First-principles data

Task: estimate the r2SCAN result for the (100) surface of CoCrAs2 (Pmn2_1) (t_film = 6.9 Å).
Answer: vacuum work function 4.77 eV

Q: What does HSE06 give for the (100) surface of Ag2CuSnSe4 (I-42m) (t_film = 14.2 Å)?
A: The vacuum work function is 5.34 eV.

Task: estimate the HSE06 result for the (010) surface of CaMg2Cu2 (C2/m) (8.1 Å film).
Answer: vacuum work function 3.43 eV

Task: estimate the MS0 result for a P dopant on a S site (site 1 of 2) in a sheet of Pt3TeS4Se (1 in every 16 substituted) (remark: doubtful).
Answer: vacuum work function 5.05 eV

Task: estimate the mBEEF result for the (0001) surface of Mg2PdAl (P63/mmc) (17.2 Å film) (remark: doubtful).
Answer: vacuum work function 3.21 eV

Task: estimate the r2SCAN result for the (010) surface of Fe2CoNi3 (Cmmm) (t_film = 20.9 Å).
Answer: vacuum work function 4.68 eV

Q: What does HSEsol give for the (110) surface of Mg2ScZn (P4mm) (8.9 Å film)?
A: The vacuum work function is 3.68 eV.

Q: What does r2SCAN give for the (101) surface of La3Ti2N6 (I4/mmm) (t_film = 3.9 Å)?
A: The vacuum work function is 4.19 eV.